Computed values

When a NH-decorated O vacancy near the interface of amorphous Al$_{2}$O$_{3}$ on a β-Ga$_{2}$O$_{3}$($\bar{2}$01) substrate (1.1 Å into the amorphous Al2O3 from interface 1) is calculated with HISS (remark: one site in one model; a lower structure may be missing; not checked against measurements), the passivation reaction energy (negative if exothermic) exchanging atoms with N2 molecules and H2 molecules (Fermi level at mid-gap of β-Ga2O3) is -0.73 eV and the passivation reaction energy (negative if exothermic) from NH3, releasing H2 (Fermi level at mid-gap of β-Ga2O3) is 0.49 eV.
When a hydrogen–silicon defect pair (H$_\text{i}$–Si$_\text{N}$) in β-N$_{4}$Si$_{3}$ (on the N site with 3 Si neighbours at a mean 1.74 Å, net spin 0 μB at charge +2 and 1 μB at charge +1, in a metastable form at charge +2) is calculated with DD-r2SCAN (remark: one charge is never the lowest (negative U); the pair isn't bound at some charges; such values missed their lab check), the 0 K emission peak width (FWHM) for capture of a CBM electron by the +2 charge state is 0.68 eV.
We ran r2SCAN molecular dynamics on the recoil ejection of Hf from the surface of m-HfO$_{2}$($\bar{1}$11), bare before treatment, with S on O sites at 6.9 nm⁻² (kick along the outward normal to the Hf atom, which has 5 Hf-S bonds to the surface and lies 1.21 Å below the highest atom, 1.31 nm² cell at 0 K) (remark: not checked against measurements; it passes close to another atom) and found that its recoil energy threshold for removal of Hf as HfS$_{3}$ is 15.7 eV.
We ran TASK on Ga on Al's site near the interface of Al2O3 on Al0.25Ga0.75N(0001) (1.7 Å into the amorphous Al2O3 from interface 1, the Ga face, (0001), of Al0.25Ga0.75N against Al2O3, at a site bonded to 5 O) (remark: one site in one model; one charge is only metastable; the same calculation in HSE06 missed its lab check) and found that its 0/-1 trap level above the Al$_{0.25}$Ga$_{0.75}$N valence band edge is 4.57 eV and its 0/-2 trap level above the Al$_{0.25}$Ga$_{0.75}$N valence band edge is 3.95 eV.